Computed values

harmonic transition-state theory on rev-vdW-DF2 predicts that the reaction PF3* → PF2* + F* on Ir(111) (remark: this method missed its lab check on barriers) has a log10 k_fwd (s⁻¹) at 200 °C of -1.4, a log10 k_fwd (s⁻¹) at 300 °C of 1.0, a log10 k_fwd (s⁻¹) at 400 °C of 2.8, a log10 k_b (s⁻¹ per site, unit coverages) at 300 °C of 5.9 and a log10 of the reaction probability per gas-surface collision at 300 °C of -0.1.